First-principles data

| compound | symmetry | system | theory | remark | EA [eV] | measured |
|---|---|---|---|---|---|---|
| GaInSe2 | Cm | freestanding sheet, N = 3 layers | LDA | - | 4.64 | - |
| GaIn5Se6 | Cm | freestanding sheet, 1-layer slab | rVV10 | doubtful | 4.73 | - |
| (010)-oriented titanium(IV) oxide surface | Pnma | 5.6 Å thick layer | PBE | - | 4.56 | TiO2 (phase not stated): electron affinity 4.1 eV |
| (001)-oriented disilver carbonate surface | P21/m | 4.9 Å thick layer | HSE06@PBE | - | 3.96 | - |
| (11-20)-oriented ZnCdSeTe surface | R3m | 8.8 Å thick layer | HSE06@PBE | - | 3.85 | - |
| Ge4S2SeTe | Pm | freestanding sheet, 1-layer slab | LDA | doubtful | 3.86 | - |
| InBi2SbTe6 | Cm | freestanding sheet, 1-layer slab | r²SCAN+D4 | doubtful | 4.77 | - |
| GaVC2 | P63mc | (11-20) surface, 6.6 Å film | PBEsol | - | 4.12 | - |